First-principles data

PbSnO3 (C2/m) (at 6 GPa) was studied in HSE06 hybrid DFT (remark: doubtful: it includes the strain energy of another functional's geometry), where its ΔH relative to Fd-3m equals -105.6 meV/atom.